{"formula": "Zn(101̄0)/single-layer SnSe₂ junction", "xc": "r2SCAN+rVV10", "ΔE_vac on adding the sheet [eV]": 0.658}
{"formula": "Fm-3m Al(100) on F-43m ScNiBi(100)", "xc": "r2SCAN+rVV10", "remark": "this method failed a lab check: work of separation", "separation work [J/m²]": 2.25}
{"formula": "P63/mmc CaIn2P2(0001) on I4/mmm Li2CN2(101)", "xc": "r2SCAN+rVV10", "separation work [J/m²]": 0.622, "shortest film–substrate distance [Å]": 2.30, "interface dipole Δ [eV]": 2.25}
{"formula": "CaF2-type NiSi₂(110)/cubic Ag₂O(110) interface", "xc": "r2SCAN+rVV10 with HSE06 band edges", "remark": "this method failed a lab check: a barrier's change between two metals on one substrate", "electron Schottky barrier [eV]": 0.270, "hole Schottky barrier [eV]": 0.761}
{"formula": "rhombohedral RbDyO₂(101̄4) on an anosovite-type Ta₃N₅(001) substrate", "xc": "r2SCAN+rVV10 with HSE06 band edges", "remark": "4f levels left out", "barrier height for holes going from RbDyO₂ to Ta₃N₅ [eV]": -1.96, "barrier height for electrons going from Ta₃N₅ to RbDyO₂ [eV]": 0.844}
{"formula": "antifluorite Na₂Te(110) on a cubic InP(110) substrate", "xc": "r2SCAN+rVV10 with HSE06 band edges", "barrier height for holes going from Na₂Te to InP [eV]": -0.602, "barrier height for electrons going from InP to Na₂Te [eV]": 0.736}
{"formula": "face-centered cubic Ag(100) on cubic SrF₂(111), coincidence cell 2", "xc": "r2SCAN+rVV10", "remark": "this method failed a lab check: work of separation", "separation work [J/m²]": 0.430}
{"formula": "tetragonal SrS₂(100) on a tetragonal CuGaS₂(101) substrate", "xc": "r2SCAN+rVV10 with HSE06 band edges", "barrier height for holes going from SrS₂ to CuGaS₂ [eV]": 0.176, "barrier height for electrons going from CuGaS₂ to SrS₂ [eV]": 0.368}
{"formula": "trigonal Ta₂C(0001)/cuprite Cu₂O(111) interface", "xc": "r2SCAN+rVV10 with HSE06 band edges", "remark": "this method failed a lab check: a barrier's change between two metals on one substrate", "electron Schottky barrier [eV]": 0.614, "hole Schottky barrier [eV]": 1.34}
{"formula": "HfTiRu₂", "sg": "P4/mmm", "xc": "r2SCAN", "ΔHf [eV atom⁻¹]": -0.82}
{"formula": "D019 Ti₃Al(101̄0) on α-W(100), coincidence cell 3", "xc": "r2SCAN+rVV10", "separation work [J/m²]": 5.19, "shortest film–substrate distance [Å]": 2.52, "work function difference (Ti₃Al minus W) [eV]": -0.802}
{"formula": "Mg on BP(110)", "xc": "r2SCAN with HSE06 band edges", "remark": "this method failed a lab check: a barrier's change between two contacts on one III–V crystal; this method failed a lab check: a barrier's change between two nitrides or other such compounds on Si or Ge", "electron Schottky barrier [eV]": 1.41, "hole Schottky barrier [eV]": 0.540}